{"compound": "GaPtZr4", "space_group": "I422, no. 97", "system": "yttrium-on-zirconium substitution (Y_Zr), 1-in-16 replacement", "method": "rev-vdW-DF2", "density of states N(E) averaged over approximately E_F ± 0.4 eV [states/eV per atom]": 1.117}
{"compound": "CaCuMg (100)", "space_group": "Pbcm, no. 57", "system": "d_slab = 17.1 Å", "method": "DFT (r2SCAN)", "density of states N(E) averaged over approximately E_F ± 0.2 eV [states/eV per atom]": 0.553}